First-principles data

According to HISS, a (010)-oriented surface of monoclinic RbTlCdSe2 (rubidium thallium cadmium selenide) (No. 12) (8.8 Å film) has an ionization potential (IP) of 4.70 eV.
According to r2SCAN, Ge-site Pd in alpha-PbO2-type GeO2 (1 in 8) has a ΔE_sub of 4.24 eV.
At the HSE06 level, the hexagonal intermetallic Ca2PdAl3 (10-10) surface (No. 194) (9.7 Å film) shows a calculated bandgap energy of 0.00 eV.
According to HSE06, an atomically thin sheet of tetragonal Cl1 Fe1 O4 W1 (No. 129) (2 layers) (remark: not the ground state) has an ionization potential (IP) of 9.17 eV.